Computed values

Q: What does PBEsol ΔSCF on r2SCAN geometries give for a defect pair of Y incorporated on the Al sublattice and Sc incorporated on the Al sublattice in aluminium nitride (charge 0, atom: Y with 5 N at 2.16 to 2.99 Å, part of the defect) (remark: such values missed their lab check, which had only other elements)?
A: The Y 3d core-level shift with respect to Y_Al in the 0 charge state is -0.03 eV.

Task: estimate the HSE06 ΔSCF on r2SCAN geometries result for a defect pair of a missing O atom and Al incorporated on the Y sublattice in bixbyite yttrium sesquioxide (charge +2, on the Y site with 6 O at 2.25 to 2.33 Å, atom: Y with 5 O at 2.15 to 2.30 Å, 2.4 Å from the defect) (remark: such values missed their lab check, which had only other elements).
Answer: Y 3d binding energy shift with respect to the corresponding site in the pristine bulk 0.87 eV and Y 3d core-level binding energy shift relative to the average over Y sites in the perfect crystal 0.84 eV

Task: estimate the HSE06 ΔSCF on r2SCAN geometries result for a defect pair of Y incorporated on the Zr sublattice and C incorporated on the O sublattice in baddeleyite (zirconium(IV) oxide) (charge -1, on the O site with 4 Zr at 2.15 to 2.27 Å, atom: Y with 6 O at 2.19 to 2.37 Å and 1 C at 2.44 Å, part of the defect) (remark: such values missed their lab check, which had only other elements).
Answer: Y 3d core-level shift with respect to Y_Zr in the -1 charge state 0.06 eV

Task: estimate the r2SCAN ΔSCF result for a defect pair of Y incorporated on the Al sublattice and Ca incorporated on the Al sublattice in alpha-aluminum(III) oxide (charge -1, atom: Y with 9 O at 2.04 to 3.07 Å, part of the defect) (remark: such values missed their lab check, which had only other elements).
Answer: Y 3d core-level shift with respect to Y_Al in the 0 charge state -0.46 eV, Y 3d initial-state CLS vs. Y_Al (q = 0) -0.43 eV and core-hole screening contribution to the Y 3d binding-energy shift with respect to substitutional Y_Al with charge 0 -0.03 eV

Task: estimate the r2SCAN ΔSCF result for a defect pair of Y incorporated on the Sn sublattice and Na incorporated on the Sn sublattice in romarchite (tin(II) oxide) (charge 0, atom: Y with 4 O at 2.16 to 2.24 Å, part of the defect) (remark: such values missed their lab check, which had only other elements; less sure, as charge may have moved towards the hole).
Answer: Y 3d core-level shift with respect to Y_Sn in the +1 charge state -0.37 eV and core-hole screening contribution to the Y 3d binding-energy shift with respect to substitutional Y_Sn with charge +1 0.06 eV

Q: What does HSE06 ΔSCF on r2SCAN geometries give for a defect pair of Y incorporated on the Hf sublattice and Mg incorporated on the Hf sublattice in monoclinic hafnium(IV) oxide (P21/c) (charge -1, atom: Y with 7 O at 2.17 to 2.85 Å, part of the defect) (remark: such values missed their lab check, which had only other elements)?
A: The Y 3d core-level shift with respect to Y_Hf in the -1 charge state is 0.36 eV.